crystal & space group & theory & calculated energy band gap [eV] \\
\hline
Ga4N3P & Imm2, #44 & HSE06@PBE & 1.05 \\